Simulation summary

With DFT (PBEsol), we obtain for IrN$_{3}$Sr$_{3}$(0001) surface (P6$_{3}$/m, No. 176) (10.5 Å slab) a surface energy γ of 0.68 J/m². With r2SCAN meta-GGA, we obtain for ordered Hg$_{0.25}$Cd$_{0.75}$S$_{0.5}$Se$_{0.5}$ (Cm, No. 8) a computed bandgap energy of 0.48 eV.